DFT results

Crystal; Space group; System; Functional; Remark; Result
shorted metal-ferroelectric-metal structure of Pca2_1 Hf0.5Zr0.5O2(001) with O-terminated IrO2(100) as top and bottom electrodes; -; 8 cation planes thick, ordered alloy, rutile IrO2 strained to fit the film, abrupt single-domain model, polarization counted from cubic fluorite, with 1/2 O removed for each outermost cation at its top interface, polarized away from the top interface; r²SCAN+rVV10; "not checked against measurements; the reference film became distorted at an interface; includes any change in the interface's reconstruction"; uncorrected oxygen removal energy at the stoichiometric interface with respect to O2 at 0 K 2.66 eV per O removed
hydroxylated m-HfO2(001) at a bridging OH coverage of 7.6 nm⁻²; -; P atom (bonded to 3 H, and to Hf of the surface) of intact adsorbed PH3, adsorbate coverage of 0.95 per nm²; r²SCAN ΔSCF on r²SCAN+rVV10 geometries; not checked against measurements; "ΔEB(P 2p3/2) relative to P bound to 3 H in PH3(g) -0.47 eV; initial-state part of BE(P 2p3/2) − BE(2p3/2 of P bonded to 3 H in PH3 gas) 1.09 eV; final-state component ΔE_final of the P 2p3/2 shift from P bonded to 3 H in PH3 gas -1.56 eV"
CH3 adsorbed on a Ru(0001) slab already carrying 1.9 chd per nm²; -; 1.59 nm² cell, chd: 1,3-cyclohexadiene; rev-vdW-DF2; -; "q_Bader(ads) -0.34 e; adsorbate-induced work function change -0.12 eV; upper end of the adsorbate's harmonic vibrational spectrum 2776 cm^-1"
anatase TiO2 co-doped with 2 In and 1 W on Ti sites per 16 formula units; -; lowest-energy arrangement identified, zero stress, space group C2, ideal anatase setting with a ≤ b, monodomain, clamped (constant-strain) response at 0 K; r²SCAN+rVV10 with PBEsol's Born charges and ε∞; "this method missed its lab check; seems to include a switch that may be irreversible; the cell is polar, so this may be a frozen ferroelectric's response"; "εr along b between E = −1 and +1 MV/cm 78.3; ΔPb at 1 MV/cm (stiffer polarity) 4.39 μC cm⁻²; energy storage density at 1 MV/cm along b, in the stiffer direction 2.15 J/cm³; induced polarisation along the b axis at 1 MV/cm (softer polarity) 9.30 μC cm⁻²; dielectric energy density at 1 MV/cm applied in the more easily polarised sense of the b axis 2.38 J/cm³"
amorphous Ga-Zn oxide (Ga:Zn = 5:1); -; "O atom (bonded to 3 Ga; 2.64 Å from the defect) at an O vacancy (charge +2; the missing O was bonded to 3 Ga; nearest metals Ga at 1.8 Å, Ga at 1.9 Å, Ga at 2.6 Å, Ga at 3.2 Å and Ga at 3.3 Å)"; DFT-r2SCAN; "such values missed their lab check; a learned potential made the glass; includes a lasting rearrangement of the glass"; "nuclear quadrupole coupling constant C_Q of ¹⁷O 5.70 MHz; asymmetry ηQ of the quadrupole coupling tensor 0.14"
SiHCl3 adsorbed on Si-terminated IrSi(011) (axes b < a < c) precovered with 3.8 PF3 per nm²; -; 1.57 nm² surface supercell; optB88-vdW//rev-vdW-DF2; the same calculation in rev-vdW-DF2 missed its lab check on clean surfaces; "adsorption energy E_ads (negative = bound) -0.50 eV; change in E_ads with respect to the pristine surface (positive = less strongly bound) 0.04 eV"
ordered Ga0.875Al0.125As; F-43m, no. 216; Gd_Al defect, ordered alloy, at the chemical-potential limit that minimizes the defect formation energy, μ_Gd = -3.61 eV and μ_Al = -1.25 eV referenced to the elements; r²SCAN with HSE06 band edges; "the guest's 4f shell is frozen; not checked against measurements"; "formation energy at the VBM for charge state +2 3.21 eV; formation energy at the VBM for charge state 0 2.48 eV; defect formation energy with EF halfway between the VBM and CBM 2.48 eV"
near-interfacial V_O defect containing 2 added H atoms, a-HfO2 on a-SiO2; -; a-HfO2 side of interface 1, d = 2.0 Å; DFT-r2SCAN; "one site in one model; the defect moves or rebonds away from this site; a lower structure may be missing; the passivant doesn't stay bonded at the defect; an unsure charge correction; not checked against measurements"; E_bind (>0 if bound) with respect to 2 separate H_i at 3.8 Å inside a-HfO2, EF at the a-HfO2 valence-band maximum -1.84 eV
β-Si3N4(0001) with NH2 and NH coverages of 6.0 and 6.0 nm⁻²; -; band of the antisymmetric N-C stretch of CH3 bonded to N (2 modes per cell) at the reacting site before the step N-Hf(NH2)(NMe2)2* + NH3 → N-Hf(NH2)2(NMe2)* + HNMe2 (earlier: Hf(NMe2)4 binds at N-H and loses NMe2 as HNMe2, then NH3 replaces the grafted group's NMe2 with NH2, releasing HNMe2), 1.5 nm² supercell; rev-vdW-DF2; such values missed their lab check in r2SCAN+rVV10; harmonic band position averaged over modes with intensities as weights 1148 cm^-1
(101) face of alpha-cristobalite SiO2 carrying 4.9 hydroxyls per square nanometre as single silanols; -; "C atom (in C6H18HfN3OZn; bonded to 3 H and N; one of 6 alike) of the adsorbed product of the step Zn-O-H* + Hf(NMe2)4 → Zn-O-Hf(NMe2)3* + HNMe2 (earlier: ZnMe2 binds at O-H and loses Me as CH4, then H2O replaces the grafted group's Me with OH, releasing CH4), adsorbate coverage of 0.61 per nm²"; r²SCAN ΔSCF on r²SCAN+rVV10 geometries; "not checked against measurements; the product may have lower forms"; "C 1s core-level shift (CLS) vs. C bonded to 3 H and N in gas-phase TDMAH, averaged over 8 such atoms 0.63 eV; initial-state part of the C 1s shift relative to C bonded to 3 H and N in gaseous Hf(NMe2)4, a mean over 8 such atoms 1.01 eV; final-state part of the C 1s binding-energy shift vs. the mean of 8 C atoms bonded to 3 H and N in gas-phase Hf(NMe2)4 -0.38 eV"
Cu monomer at a close-packed step on Pt(100); -; -; RPBE; the same calculation in r2SCAN+rVV10 missed its lab check on barriers; "terrace hopping barrier, upper terrace 0.667 eV; Ed for hopping along the lower side of the step edge 0.490 eV; step-down diffusion barrier via the hopping mechanism, relative to the upper-edge site 0.687 eV; Ehrlich-Schwoebel (ES) barrier, hopping mechanism, as descent saddle minus terrace saddle 0.039 eV; downhill exchange barrier at the step, from the upper edge 1.019 eV; Ehrlich–Schwoebel barrier for exchange (step-descent saddle energy minus terrace saddle energy) 0.371 eV"
the aqueous cleavage of the Ge-N bond of GeF3-NHGe(OH)3 (a cluster model of the oxidised surface of a nitride of Ge) by HCl; -; 3 further explicit waters, etchant at 1 mol/L, its parts already together, associative path; LC-ωPBE-D3(BJ)/SMD//B3LYP-D4; this method missed its lab check; "Gibbs free energy of the fourth intermediate (adduct) relative to the separated reactants at 25 °C -47.5 kJ mol⁻¹; product-complex free energy at 25 °C, referenced to the free reactants -59.4 kJ mol⁻¹"
reaction Si3H8* → SiH3SiH2* + SiH3* on Ru/Si-terminated CsCl-type RuSi(110) precovered with 7.2 Cl per nm²; -; 0.97 nm² surface supercell; RPBE//rev-vdW-DF2; "the surface itself rearranges; the layer rearranges into a higher form than its reference, and a lower one may exist; it may split as it lands; only an estimate, as no saddle converged"; activation energy from the adsorbed reactant 0.89 eV
the aqueous cleavage of the Ge-Si bond of Ge(SiH3)(OH)2-SiH3 (a cluster model of SiGe) by water; -; 2 further explicit waters, in pure water, an alternative to the lowest path found, direct path with no adduct; ωB97M-V/SMD//B3LYP-D4; "this method missed its lab check; ωB97M-V's barriers for Ge and SiGe are far above those from measured etch rates"; activation free energy at 25 °C (largest rise from the reactants or any earlier minimum) 164.5 kJ mol⁻¹
non-crystalline Ga-Zn oxide of metal composition Ga:Zn = 1:1; -; "Ga atom (bonded to 4 O; 3.52 Å from the defect) at interstitial H (charge +1; as a hydroxyl; nearest metals Ga at 2.4 Å, Ga at 2.5 Å, Zn at 2.8 Å, Zn at 2.8 Å and Ga at 3.0 Å)"; DFT-r2SCAN; "not checked against measurements; a learned potential made the glass; without the cell's charged background, about 0.2 eV higher per unit of positive charge; with the core hole its sign may differ"; "initial-state contribution to the Ga 1s binding energy shift from the average over Ga atoms in the defect-free film -0.05 eV; initial-state Ga 1s core-level binding energy shift relative to the same atom in the defect-free structure 0.06 eV"
cubic boron arsenide; F-43m, no. 216; Si_B–C_As, charge 0, C3v symmetry, local vibrational mode: the 7th highest of 9, 2-fold degenerate, in a phonon gap; DFT-r2SCAN; -; "proportion of the vibrational mode's kinetic energy localised on the silicon of the defect 0.54; proportion of the vibrational mode's kinetic energy localised on the carbon of the defect 0.10; fraction of the mode's kinetic energy on a B atom 1.72 Å from the defect's C atom (largest fraction among 3 such atoms) 0.07; 2nd highest kinetic energy distribution (KED) fraction among the 3 boron atoms 1.72 Å from the defect's carbon 0.07; squared amplitude of the normalised mass-weighted eigenvector on a B atom 1.72 Å from the defect C, 3rd largest of 3 such values 0.07; KE(As)/KE(mode) for As at 2.33 Å from defect Si (maximum over 3 such atoms) 0.04"